an m-ZrO2 (001) slab in vacuum (P21/c, 6 cation layers) (p(2×1), clean surfaces, 1 Sr on Zr sites plus 1 O vacancy per 54 Å², dopants one cation layer below the surface) was studied in r2SCAN+rVV10 (remark: this method missed its lab check; the doped film is only metastable with the dopants in the middle), where its energy of segregation from the centre of the film (negative if favourable) equals -0.657 eV per Sr.